Computed values

compound & space group & method & remark & energy of mixing from SrCa2Te3 and SrCa2Se3 in the P-3m1 structure [meV/atom] \\
\hline
Sr$_{2}$Ca$_{4}$TeSe$_{5}$ & C2/m & optB88-vdW & doubtful: it includes the strain energy of another functional's geometry & 11.54 \\